Calculated properties

CuHg2TlSe4 in Cm by DFT (r2SCAN) -> mean distance between the thallium site and the 4 closest atoms 2.723 Å